Calculated properties

C6H3I3 (P212121) was studied in mTASK (remark: doubtful), where its electron effective mass equals 3.92 m_e.

Within r2SCAN+rVV10, O4PtSi2 (P21/c) (uniaxially strained by -1% along [100]) is found to have an electron effective mass of 0.66 m_e.

chloroform (P63) (pressurized to 3 GPa) was studied in r2SCAN+D3(BJ), where its electron effective mass equals 1.26 m_e.

Within r2SCAN-L, C6H16I2N2Pd (C2/c) (pressurized to 2 GPa) is found to have an electron effective mass of 1.11 m_e.

Within GGA-PBEsol, lithium niobate-type zinc metagermanate is found to have an electron effective mass of 0.22 m_e.

Within rev-vdW-DF2, ordered Mo0.5W0.5S1.75Te0.25 (P3m1) (uniaxially strained by +1.6% along [11-20]) (remark: doubtful: the gap is so narrow that the bands may be inverted) is found to have an electron effective mass of 0.44 m_e.

CaAu2GeS2Se2 (C2) (+2.4% biaxial strain in the (100) plane) was studied in HSE06+D3, where its electron effective mass equals 0.31 m_e.

Within PBEsol+D3(BJ), CaClI (C2/m) (remark: doubtful) is found to have an electron effective mass of 0.70 m_e.

CaF6LuNa (P3) was studied in MVS, where its electron effective mass equals 0.56 m_e.

Within r²SCAN, Ga2PbTe4 (Cccm) is found to have an electron effective mass of 0.28 m_e.

CGd2N2O2 (P-3m1) (+1.5% (0001) biaxial strain, out-of-plane dimension fixed) was studied in GGA-PBEsol (remark: doubtful), where its electron effective mass equals 7.03 m_e.

Within r2SCAN+D3(BJ), C2H10BN (P21/c) (pressurized to 3 GPa) is found to have an electron effective mass of 0.93 m_e.